Computed values

Task: estimate the r2SCAN result for cubic Cr6 Ni16 Si7 [Fm3̄m].
Answer: net spin moment 0.28 μB per atom

Task: estimate the r2SCAN result for Pt2Zn3 [Fdd2].
Answer: 5d-projected electron count per Pt site in the occupied bands 9.4, Pt 5d-band center vs. EF (occupied states) -3.24 eV, 3d-projected electron count per Zn site in the occupied bands 10 and Zn 3d-band center vs. EF (occupied states) -7.39 eV

Task: estimate the r2SCAN result for tetragonal ordered LaIr₂Sn₁.₅Ge₀.₅ [P4̄m2].
Answer: Ge 4p projected DOS at the Fermi level (states/eV per Ge atom) 0.50

Q: What does r2SCAN give for monoclinic Ag1 F6 K2 Rb3 [C2/m]?
A: The electron effective mass me* at 5° from c is 0.59 mₑ, the CB effective mass me* at 5° from the a* direction is 0.61 mₑ and the electron effective mass me* along the b direction is 0.62 mₑ.